First-principles data

According to r2SCAN on r2SCAN+rVV10 geometries, an O atom (in C6H19HfInN3O2; bonded to Hf and In; accepting an H bond from O) of the adsorbed product of the step In-O-H* + Hf(NMe2)4 → In-O-Hf(NMe2)3* + HNMe2 (earlier: InMe3 binds at O-H and loses Me as CH4, then H2O replaces the grafted group's Me with OH, releasing CH4 (twice)) on α-cristobalite SiO2(101) slab with single (Q3) silanols at a coverage of 4.9 nm⁻² (coverage 0.61 per nm²) (remark: the product may have lower forms) has an O Bader charge (ground state) of -1.25 e, a Bader charge on core-ionised O, counting the hole's positive charge of -0.76 e and a ΔN_Bader of the adsorbate (core-hole state minus ground state, overestimates charge transfer) of 0.16.

At the r2SCAN level, an aluminum–aluminum defect pair (Al_Hf–Al_Hf) in monoclinic hafnium(IV) oxide [#14] (charge 0) shows an O Bader charge (mean of 2 atoms, 0.7 Å from defect centre) of -0.81 e, an O Bader charge (mean of 2 atoms, 2.7 Å from defect centre) of -1.40 e, an O Bader charge (mean of 2 atoms, 2.8 Å from defect centre) of -1.43 e, an O Bader charge (mean of 2 atoms, 3.0 Å from defect centre) of -1.37 e, an O Bader charge (mean of 2 atoms, 3.3 Å from defect centre) of -1.39 e and a net Bader charge of one hafnium atom located 3.3 Å from the centre of the defect of 2.61 e.

According to r2SCAN, a fluorine–germanium defect pair (F_O–Ge_Al) in alpha-aluminum(III) oxide (charge 0) has a net Bader charge of one oxygen atom located 3.4 Å from the centre of the defect of -1.68 e and a net Bader charge of one oxygen atom located 4.2 Å from the centre of the defect of -1.68 e.